Compound, Case, Method, Remark, Result
the reaction (CH3)2NNH2* → N(CH3)2* + NH2* on Rh(111) precovered with 9.9 CO per nm², 1.01 nm² cell, r2SCAN+rVV10//rev-vdW-DF2, "the same calculation in rev-vdW-DF2 missed its lab check on clean surfaces' barriers; the surface itself rearranges; the energy of spin polarization is rev-vdW-DF2's; the layer rearranges into a higher form than its reference, and a lower one may exist; the saddle is mainly another motion than the bond's breaking; the slab's lower magnetic state isn't used", "forward activation barrier from the adsorbed reactant 1.87 eV; TS energy shift, covered minus clean surface, gas-referenced 1.23 eV"
CH₃CH₂I* dissociation to CH₃CHI* + H* on F/Mo(110) with 10.7 F atoms/nm², slab area 1.12 × 10⁻¹⁴ cm² per cell, r2SCAN+rVV10//rev-vdW-DF2, "the same calculation in rev-vdW-DF2 missed its lab check on clean surfaces' barriers; the layer has a lower arrangement that the search missed; the layer rearranges into a higher form than its reference, and a lower one may exist", forward activation barrier from the adsorbed reactant 1.22 eV
decomposition of adsorbed CH₃C into adsorbed CH₃ and adsorbed C on Al/Cu-terminated θ-CuAl₂(101), -, optB88-vdW//rev-vdW-DF2, the same calculation in rev-vdW-DF2 missed its lab check, forward activation barrier from the adsorbed reactant 1.44 eV
reaction Ru(EtCp)(dmpd)* → Ru(EtCp)* + dmpd* on Ru(10-15) precovered with 5.9 O per nm², "1.69 nm² cell, dmpd: 2,4-dimethylpentadienyl", rev-vdW-DF2, "this method missed its lab check on clean surfaces' barriers; the layer rearranges into a higher form than its reference, and a lower one may exist; the barrier may be far too high, as the path may not begin at the reactant's lowest pose; the search may have missed a lower arrangement of the layer", forward activation barrier from the adsorbed reactant 0.81 eV
reaction Ir(hfac)(CO)2* → Ir(hfac)(CO)* + CO* on Ir(111) precovered with 1.2 hfac per nm², "1.61 nm² cell, hfac: hexafluoroacetylacetonate", rev-vdW-DF2, this method missed its lab check on clean surfaces' barriers, "forward activation barrier from the adsorbed reactant 0.38 eV; Ea,app (from the gas-phase reactant) -2.47 eV; TS energy shift, covered minus clean surface, gas-referenced 0.06 eV"